Computed values

Formula & Space group & Functional & Remark & Result \\
\hline
Fe2O4Pa & No. 12 & r²SCAN+U & - & calculated bandgap energy 0.00 eV \\
C3Mo4Nb2Zn3 & No. 15 & r2SCAN meta-GGA & - & ρλ along the worst axis 32.6 ×10⁻¹⁶ Ω m² \\
O20PuTh9 & No. 2 & r²SCAN+U & - & local magnetic moment on Pu 3.67 μB \\
Cs4TlSbCl12 & I41/amd & r²SCAN+rVV10 & - & occupied Sb 5s band center relative to the valence band maximum -11.03 eV; 5p-projected electron count per Sb site in the occupied bands 2.2; 3p-projected electron count per Cl site in the occupied bands 5.5; occupied Cl 3p band center relative to the valence band maximum -1.67 eV \\
O7P2W & No. 4 & r²SCAN+U shifted to the HSE06 gap & - & RI (long-wavelength limit) 1.75; high-frequency relative permittivity 3.08; index of refraction at 589 nm 1.95; long-wavelength Δn 0.082; optical birefringence at 589 nm 0.291; absorption threshold for vertical transitions at α = 1 μm⁻¹ 2.00 eV \\
Sc3Ir2Pd & P4/mmm & r2SCAN meta-GGA & - & scandium 3d density of states at the Fermi energy per eV per scandium atom 0.28; iridium 5d density of states at the Fermi energy per eV per iridium atom 0.20; palladium 4d density of states at the Fermi energy per eV per palladium atom 0.17 \\
BrI2Ru & No. 40 & HSE06 hybrid DFT & - & calculated smallest direct band-gap energy E_g,dir 0.73 eV \\
CeLa3Rb3S8 & No. 166 & r²SCAN+rVV10 shifted to the HSE06 gap & - & RI at 589 nm (polarization ⊥ c) 2.30; RI at 589 nm (along c) 2.07 \\
B4Co5La2 & No. 69 & r2SCAN meta-GGA & - & nearest-neighbour Co–B distance 2.01 Å; nearest-neighbour La–B distance 2.91 Å \\
MgHf2ZrN & P4/mmm & r2SCAN meta-GGA & - & ρλ along the worst axis 16.0 ×10⁻¹⁶ Ω m² \\
LaAgOTe & P4/nmm & r²SCAN shifted to the HSE06 gap & - & RI (long-wavelength limit) 2.72; high-frequency relative permittivity 7.39; index of refraction at 589 nm 2.99; long-wavelength Δn 0.059; optical birefringence at 589 nm 0.047; absorption threshold for vertical transitions at α = 1 μm⁻¹ 2.46 eV \\
B7FeTa3 & No. 63 & r2SCAN meta-GGA & - & zz component of the Fe electric-field-gradient tensor in its principal axis system -1.83 ×10²¹ V/m²; η_Q(Fe) 0.32 \\
AgSb2 & No. 164 & r²SCAN+rVV10 & - & calculated bandgap energy 0.00 eV \\
Se4SnTl2Zn & No. 121 & r²SCAN+rVV10 shifted to the HSE06 gap & - & calculated energy difference ΔE (absorption onset minus band gap) 1.10 eV; absorption threshold for vertical transitions at α = 10 μm⁻¹ 2.47 eV; 589 nm absorption coefficient due to k-conserving transitions 1.9 per μm; maximum theoretical PV efficiency for a 0.5-micrometer-thick absorber (direct absorption only) 9.4 % \\
BaCoO8V2 & No. 147 & r²SCAN+U & - & 2p-projected electron count per O site in the occupied bands 4.8; occupied O 2p band center relative to the valence band maximum -2.02 eV \\
HgI8In2 & No. 12 & r²SCAN+rVV10 & - & heat of formation -0.50 eV per atom \\
Co2Cr3N & No. 213 & r2SCAN meta-GGA & - & magnetization 0.92 T; P(E_F) 21 % \\
Ca3Ga2 & P4/mbm & r2SCAN meta-GGA & - & elastic constant C11 61.1 GPa; elastic constant C12 28.5 GPa; elastic constant C13 26.4 GPa; elastic constant C33 40.9 GPa; elastic constant C44 25.1 GPa; elastic constant C66 39.0 GPa \\
AsBr4Ra4 & No. 12 & r²SCAN+rVV10 & - & 4s-projected electron count per As site in the occupied bands 1.8; centre of gravity of the occupied As 4s states with respect to the Fermi energy -10.25 eV; 4p-projected electron count per As site in the occupied bands 5.0; centre of gravity of the occupied As 4p states with respect to the Fermi energy -2.40 eV; 4p-projected electron count per Br site in the occupied bands 5.8; centre of gravity of the occupied Br 4p states with respect to the Fermi energy -5.83 eV \\
NbI2Cl5 & I4mm & r²SCAN+rVV10 & - & local magnetic moment on I 0.06 μB \\
CaMo13P9 & No. 187 & r2SCAN meta-GGA & - & atomic volume 14.7 Å^3/atom \\
Ag2IrY3 & No. 164 & r2SCAN meta-GGA & metallic, and in good metals electrons carry most of the heat & electronic thermal conductivity from the Wiedemann–Franz law at room temperature 36 W/m·K; B/G ratio 2.79; longitudinal speed of sound 4.03 km s⁻¹; transverse sound velocity 1.98 km s⁻¹; mean acoustic wave velocity 2.23 km s⁻¹; characteristic Debye temperature Θ 236 K; minimum phonon thermal conductivity 0.56 W/m·K \\
Mn2Pt5Si & No. 55 & r2SCAN meta-GGA & - & largest on-site spin moment (sphere-integrated) 4.11 μB; ΔE (lowest non-altermagnetic order minus lowest altermagnetic order) -13 meV per magnetic atom \\
EuCuCmTe3 & Cmcm & r²SCAN+rVV10 & - & 5d-projected electron count per Eu site in the occupied bands 1.4; 4f-projected electron count per Eu site in the occupied bands 7.0; occupied Eu 4f band center relative to the valence band maximum -0.11 eV; 3d-projected electron count per Cu site in the occupied bands 9.8; occupied Cu 3d band center relative to the valence band maximum -2.88 eV; Cm 6d PDOS per atom integrated over occupied states 2.1 \\